Calculated properties

B3 aluminum arsenide, biaxially strained by +1.5% in the (001) plane by DFT (PBEsol) => calculated minimum direct band gap 1.685 eV; vs experimental value: unstrained AlAs (zincblende, F-43m): smallest direct gap = 2.95 eV (300 K)
hexagonal perovskite Ta4Ba5O15, +1.6% [1-100] uniaxial strain by DFT (PBEsol) => calculated minimum direct band gap 3.072 eV
monoclinic Pb6SSe5 (C2/m), biaxially strained by +1% in the (100) plane by HISS => calculated minimum direct band gap 0.932 eV, strain-induced change in total energy 1.460 meV atom⁻¹, average in-plane stress (tensile positive) 0.809 GPa
cubic NaPN2 (Fd-3m) by hybrid DFT (HSE06) => calculated minimum direct band gap 1.621 eV
rhombohedral Zn2Cd2CaTe5 (R3m), -1.5% [0001] uniaxial strain by DFT (PBEsol) => calculated minimum direct band gap 0.708 eV
rhombohedral AlZnPS (R3m) by hybrid DFT (HSE06) => calculated minimum direct band gap 3.123 eV
trigonal Sn2HfSSe5 (P3m1) by HSEsol => calculated minimum direct band gap 1.648 eV
monoclinic ordered Cd0.25Hg0.75O (Pm), biaxially strained by +2% in the (010) plane by r²SCAN+D3(BJ) (remark: doubtful) => calculated minimum direct band gap 1.243 eV
monoclinic ordered Al0.5In0.5SiS3 (Cm), +2.4% [100] uniaxial strain by HSE06+D3(BJ) => calculated minimum direct band gap 2.472 eV, strain-induced change in total energy 1.479 meV atom⁻¹, axial stress under uniaxial loading (tensile positive) 0.922 GPa
orthorhombic Pb3ZnS2Se2 (Pmm2) by HISS => calculated minimum direct band gap 0.737 eV, hole conductivity effective mass (directional harmonic mean) 0.218 m_0
monoclinic GaInSe2Te (Cm) by HSE06+D3(BJ) (remark: doubtful: the run may have ended in a false, metastable or unconverged electronic or spin state) => calculated minimum direct band gap 0.276 eV
CaIn2SnO6 (R3) by r²SCAN+D3(BJ) => calculated minimum direct band gap 2.517 eV
B2AsSb (R3m), -1.5% uniaxial strain along [1-100] by HSE12s => calculated minimum direct band gap 2.131 eV
cubic IrBaAgH6 (F-43m) by DD-RSH-CAM => calculated minimum direct band gap 5.641 eV
Cd2SnO4 (Pbam), +1.5% uniaxial strain along [001] by evGW@r²SCAN => calculated minimum direct band gap 1.998 eV
trigonal ordered In0.25Ga0.75Te0.75S0.25 (P3m1) by DD-PBE0 => calculated minimum direct band gap 1.181 eV